Simulation summary

rutile TiO₂ supercell (8 formula units) containing 1 oxygen vacancy and 2 Al substituting for Ti, lowest arrangement found, (100) film clamped to the lattice of RuO2, space group Cm, the ideal rutile cell's axes | DFT (LDA) (remark: not checked against measurements; functionals give different space groups; undoped rutile TiO2 comes out much too soft; includes local shifts around the defects) | mean polar displacement of Ti along a: 0.035 Å | mean polar displacement of Ti along b: 0.035 Å | mean polar displacement of Ti along c: 0.096 Å
substitutional nickel impurity on a host site 3.9 Å below the stepped (10-15) face of ruthenium | BEEF-vdW on rescaled rev-vdW-DF2 geometries (remark: the same calculation in rev-vdW-DF2 missed its lab check on pure metals) | substitution energy (Ni taken from ferromagnetic solid Ni, Ru returned to solid Ru): 0.36 eV
InGaZnO₄ quenched into the amorphous state at 3 K ps⁻¹, O atom (bonded to 3 In; 3.12 Å from the defect) at interstitial H (charge -1; as a hydroxyl; nearest metals Ga at 2.4 Å, Ga at 2.4 Å, In at 2.6 Å, In at 2.7 Å and In at 2.9 Å) | HSE06 on r2SCAN geometries (remark: such values missed their lab check; a learned potential made the glass; metals trap two of the electrons, and in HSE06 such forms are almost never as stable as charge +1) | quadrupole coupling C_Q of ¹⁷O: 4.53 MHz
bare (100)-oriented TiN relative to amorphous Si₃N₄ with surface group densities of 4.3 nm⁻² for NH₂ and 4.3 nm⁻² for NH, initial uptake of bis(ethylcyclopentadienyl)ruthenium after the inhibitor trimethoxy(propyl)silane (100 Pa; a full layer wherever it stays), precursor pressure at the surface 10 Pa | transition-state theory on r2SCAN+rVV10 (no better than guessing on published processes) (remark: this method missed its lab check on sticking probabilities; first steps on ideal surfaces, not a film's selectivity; one patch of a glass that a learned potential made; the limits are for a further step that takes 1 s or no time; the slab has a lower form; this approach missed its lab check on selectivity) | lower limit of log10 of the uptake rate on TiN(100) over that on Si3N4 (250 °C): 13.5 | lower limit of log10 of the uptake rate on TiN(100) over that on Si3N4 (350 °C): 11.4 | upper limit of log10 of the uptake rate on TiN(100) over that on Si3N4 (250 °C): 17.7 | upper limit of log10 of the uptake rate on TiN(100) over that on Si3N4 (350 °C): 15.0